When Y$_{3}$Sc$_{2}$Ga$_{3}$N$_{8}$ (space group Cm) is calculated with r2SCAN+rVV10, the enthalpy of formation is -1.4 eV per atom.